First-principles data

bare tungsten(110), reaction MoCl5 → MoCl4* + Cl* at a full inhibitor layer of CF3COOH (bound by CF3COOH → C2OF3* + O* + ½ H2; 3.4 per nm²), 1.48 nm² cell, gas at 10 Pa
functional: transition-state theory on r2SCAN+rVV10
remark: not checked against measurements; from a constrained structure, not a true saddle; the product can fall back, so it assumes a further step that takes 1 s; with estimated vibrations
log10 of the net turnover frequency in s⁻¹ at 250 °C, neglecting competing reactions: -1.2
log10 of the net turnover frequency in s⁻¹ at 400 °C, neglecting competing reactions: -4.0
log10 of the net turnover frequency in s⁻¹ at 550 °C, neglecting competing reactions: -5.8

In2O3 in the amorphous state, O atom (bonded to 4 In at 2.12 to 2.30 Å), defect-free, quenched sample 3
functional: LAK on r2SCAN geometries
remark: such values missed their lab check; a learned potential made the glass
¹⁷O C_Q: -1.64 MHz

hydroxylated monoclinic HfO2(-111), with 2.3 terminal OH and 2.3 bridging OH per nm², surface Hf atom (bonded to 6 O, and to O of the adsorbate; 1.8 Å below the adsorbate-free surface's top heavy atom) beside the adsorbed product of the step O-MoF5* + H2O → O-MoF4(OH)* + HF (earlier: MoF6 binds at O-H and loses F as HF), coverage 0.76 per nm²
functional: HSE06 ΔSCF on r2SCAN+rVV10 geometries
remark: its lab check passed, but had no case like this; its calibration, in a metal, may not carry over; the product may have lower forms; less sure for a transition metal in a compound
hafnium 4f7/2 ionisation energy referred to the adsorbate-free surface's vacuum level after calibration against a single measured line: 21.49 eV

amorphous Al2O3 with 7.2 OH/nm², reaction O-H* + MoO2Cl2 → O-MoO2Cl* + HCl at a full inhibitor layer of trichloro(propyl)silane (bound by Si(nPr)Cl3 + H* → SiC3H7Cl2* + HCl; 2.7 per nm²), less one molecule per cell,, 1.11 nm² cell, gas at 10 Pa
functional: transition-state theory on optB88-vdW//r2SCAN+rVV10
remark: not checked against measurements; a higher saddle may lie on the way; one patch of a glass that a learned potential made; the slab has a lower form; with estimated vibrations
E_a(from adsorbed state, 400 °C) in the Arrhenius rate law: 0.73 eV
base-10 logarithm of the unimolecular rate constant from the adsorbed state in s⁻¹ at 400 °C: 7.8
log10 k_r (reverse reaction, k_r in s⁻¹) at 400 °C: 8.6
log10 of the probability of reaction per gas-surface collision at 400 °C: -2.2